Calculated properties

formula	case	method	remark	outward translational energy of desorbed HfF4 (estimated, 13.84 eV recoil) [eV]
rearranged form of fluorinated monoclinic HfO2(-111), with F, then modified (O replaced by 2 F: 1.5 per nm²)	recoil ejection of HfF5 from the surface, kick along the outward normal to the group HfF5 as a whole with ligands that it shared with its neighbours, which has 2 Hf-O, 1 Hf-F and 5 F-Hf bonds to the surface and whose Hf lies 3.77 Å below the highest atom, 1.31 nm² cell at 0 K	r2SCAN molecular dynamics	not checked against measurements; may be off, as the trajectory didn't conserve energy well	1.09